Computed values

Formula & Space group & Case & Functional & Remark & Electron band mass [m_e] \\
\hline
triclinic Mg2HfTiN4 & P-1 & ordered P-1 structure & GGA-PBEsol & doubtful: the cells may differ in a second way, such as a distortion that only some of them made, so their differences needn't come from the stated change & 0.40 \\